Simulation summary

MgP₄ in No. 92; DD-r²SCANH; lowest direct band-to-band transition energy minus band gap in DD-r2SCANH: 0.01 eV
ZrICl in No. 12; an optimally tuned hybrid (PBE-based, with a spin-orbit correction); theoretical lowest direct band gap minus fundamental band gap from the optimally tuned hybrid: 0.00 eV
Li₂PtO₂ in No. 71; r2SCAN; ρ_calc: 7.66 g/cm3; energy relative to the most stable decomposition products: 27 meV per atom; E_coh: 4.37 eV per atom
Ba₂HgGe in No. 225; r²SCAN+rVV10; ρ_calc: 6.79 g/cm3; energy relative to the most stable decomposition products: 14 meV per atom; E_coh: 2.97 eV per atom; density of states at the Fermi level: 0.05 per eV per atom
Co₇Zn in No. 225; r2SCAN; average volume per atom: 11.2 A^3/atom
MnCrSe2Br in Pnma; r2SCAN; E_form: -0.86 eV per atom
Co₂MnFe₂TiO₈ in No. 12; r²SCAN+U; E_form: -1.95 eV per atom
Na2LiFeF6 in Fm-3m; HSE06; theoretical energy gap: 5.11 eV
Cu2HfZrSe4 in P3m1; r2SCAN; shear modulus: 23.8 GPa; E: 65.4 GPa
CaNiO₂ in No. 227; r²SCAN+U; ρ_calc: 4.87 g/cm3; energy relative to the most stable decomposition products: 65 meV per atom
WS₂ in No. 164; PBE; net magnetic moment μ: 0.00 μB per atom
Ba₃Fe₇O₁₂(BO₃) in No. 146; r2SCAN; E_form: -2.18 eV per atom
NaCuHf₂Se₅ in No. 63; HSE06; E_form: -1.33 eV per atom
RuOF₃ in No. 71; r2SCAN; ρ_calc: 4.10 g/cm3; E_coh: 4.02 eV per atom
RbGdTe₄ in No. 125; r²SCAN+rVV10; maximum local magnetic moment: 7.07 μB; spontaneous magnetization: 0.00 T; FM stabilisation energy against the most favourable competing order: -3 meV per magnetic atom
Sc₄N₂S₃ in No. 12, compare: mixture; PBEsol; PBEsol equilibrium volume: 16.94 A^3/atom; PBEsol formation enthalpy ΔHf at 0 K: -1.968 eV per atom